Calculations on BaMgZn3 (P42/mmc, no. 131) with r2SCAN yield an interband ε2 (0.5 eV) of 91, an interband ε2 (0.75 eV) of 35, an interband ε2 (1 eV) of 25, an interband ε2 (1.25 eV) of 22, an interband ε2 (1.5 eV) of 16 and an interband ε2 (2 eV) of 18. Calculations on Cs3Se6Sr2U (C2/m, no. 12) with r2SCAN+rVV10 yield an electrons per atom (filled shells, Cs 5p) of 6.0, a band centre from the valence band top (filled shells, Cs 5p) of -8.13 eV, an electrons per atom (filled shells, U 6d) of 2.6, an electrons per atom (filled shells, U 5f) of 2.8, a band centre from the valence band top (filled shells, U 5f) of -0.53 eV and an electrons per atom (filled shells, Se 4p) of 5.0. Calculations on C26H27NO4 (P1, no. 1) with r2SCAN+rVV10 yield an energy above hull of 193 meV/atom, a cohesive energy of 4.97 eV/atom and a density of 1.32 g/cm³. Calculations on IrPdAl4 (C2/m) with r2SCAN yield a resistivity times mean free path along worst axis of 30.7 ×10⁻¹⁶ Ω m². With r2SCAN+U+rVV10, we obtain for Cl12CsCu4Pb3 (R32, no. 155) a nearest neighbours (Cu–Cl) of 2.19 Å, a nearest neighbours (Pb–Cl) of 2.79 Å and a nearest neighbours (Cs–Cl) of 3.42 Å. Calculations on C4NbZr4 (I4/m, no. 87) with r2SCAN yield a volume of 14.1 Å³ per atom. With r2SCAN+rVV10, we obtain for La2YScSb4 (P2/m) a volume of 31.0 Å³ per atom. Calculations on TiOSCl6 (P-1) with r2SCAN+U+rVV10 yield an electrons per atom (filled shells, Cl 3p) of 5.3 and a band centre from the valence band top (filled shells, Cl 3p) of -1.73 eV. With r2SCAN + SOC, we obtain for Na3Tl3VBr8 (R-3m) a magnetic anisotropy constant of -0.010 MJ/m³, a magnetic anisotropy energy of -0.029 meV per magnetic atom and a spin magnetisation of 0.07 T. With r2SCAN, we obtain for B4NiSc (Pbam, no. 55) an elastic constant (C11) of 502 GPa, an elastic constant (C12) of 149 GPa, an elastic constant (C13) of 77.9 GPa, an elastic constant (C22) of 505 GPa, an elastic constant (C23) of 84.1 GPa and an elastic constant (C33) of 387 GPa. With r2SCAN, we obtain for CdNi4Pr (F-43m, no. 216) a colour CIELAB (L*) of 81, a colour CIELAB (a*) of 0.00, a colour CIELAB (b*) of 12 and a colour CIELAB (C*) of 12. Calculations on PtSnTm (P-62m, no. 189) with r2SCAN yield a mean Bader basin volume (Tm) of 15.2 Å³, a mean Bader basin volume (Pt) of 26.2 Å³ and a mean Bader basin volume (Sn) of 21.6 Å³. Calculations on the 119Sn Mössbauer spectrum of Sr2Pd5Sn4 (Fmmm) with r2SCAN yield an isomer shift against CaSnO3 or SnO2 (Sn) of 1.85 mm/s, a quadrupole splitting (Sn) of 1.38 mm/s, a field gradient Vzz (Sn) of -15.7 ×10²¹ V/m² and a field gradient's asymmetry (Sn) of 0.63. With r2SCAN, we obtain for Au8In (I4/mmm, no. 139) a permittivity at 633 nm (ε1) of -12 and a permittivity at 633 nm (ε2) of 3.6. Calculations on MnNbTe5 (Cmcm, no. 63) with r2SCAN+rVV10 yield a states at the Fermi level of 0.22 per eV per atom. Calculations on AsScTi (P4/nmm, no. 129) with r2SCAN yield a largest spin moment within a sphere of 0.38 μB. Calculations on C14H12CdN6O6 (P21/c) with r2SCAN+rVV10 yield a field gradient Vzz (Cd) of -10.5 ×10²¹ V/m² and a field gradient's asymmetry (Cd) of 0.07. Calculations on Ba3CoO9Ru2 (Cmcm, no. 63) with r2SCAN+U yield a distance to the next valence band of its spin of 0.00 eV. With r2SCAN, we obtain for brenkite (CCa2F2O3) a shear modulus of 36.3 GPa, a Young's modulus of 94.7 GPa, a Poisson ratio of 0.30, a density of 3.17 g/cm³, a hydrostatic bulk modulus of 75.0 GPa and a universal anisotropy index of 0.77. When CCa2F2O3 (Pbcn) is measured, the density is 3.1 g/cm³ (brenkite, specific gravity). Calculations on GaNi2SbZr2 (I-42d, no. 122) with r2SCAN shifted to the HSE06 gap yield a refractive index at 589 nm (across c) of 4.47 and a refractive index at 589 nm (along c) of 4.89. Calculations on B3PdPt6 (P1, no. 1) with r2SCAN yield an electrons per atom (filled shells, Pd 4d) of 9.3, a band centre from the Fermi level (filled shells, Pd 4d) of -2.54 eV, an electrons per atom (filled shells, Pt 5d) of 8.9, a band centre from the Fermi level (filled shells, Pt 5d) of -3.85 eV, an electrons per atom (filled shells, B 2p) of 2.4 and a band centre from the Fermi level (filled shells, B 2p) of -5.47 eV. Calculations on CrK2NaO4 (I-4, no. 82) with r2SCAN+U shifted to the HSE06 gap yield a theoretical onset above band gap of 0.18 eV, an onset of direct absorption at 10 per μm of 4.35 eV, a direct absorption at 589 nm of 0.00 per μm and an efficiency of an ideal solar cell 0.5 μm thick by direct absorption of 1.5 %. With r2SCAN+rVV10, we obtain for AtCl2Cs (R-3m, no. 166) an electrons per atom (filled shells, Cs 5p) of 6.0, a band centre from the valence band top (filled shells, Cs 5p) of -7.37 eV, an electrons per atom (filled shells, At 6p) of 4.7, a band centre from the valence band top (filled shells, At 6p) of -1.71 eV, an electrons per atom (filled shells, Cl 3p) of 5.5 and a band centre from the valence band top (filled shells, Cl 3p) of -2.45 eV. Calculations on Fe4NbTi3 (P4/mmm, no. 123) with r2SCAN yield a shear modulus of 63.4 GPa, a Young's modulus of 160 GPa, a Poisson ratio of 0.26, a density of 6.90 g/cm³, a hydrostatic bulk modulus of 111 GPa and a universal anisotropy index of 0.14.